Q: What does r²SCAN+rVV10 give for a neutral In atom on Ga's site in clean GaAs(001)-c(4×4)β, strained by +3.0% in its plane (1.35 nm² cell) (remark: this method missed its lab check)?
A: The segregation energy from the ninth to the third atomic layer (negative if favourable) is -0.26 eV, the segregation energy from the ninth to the fifth atomic layer (negative if favorable) is -0.06 eV and the subsurface segregation energy from the ninth to the seventh atomic plane (negative if favourable) is -0.06 eV.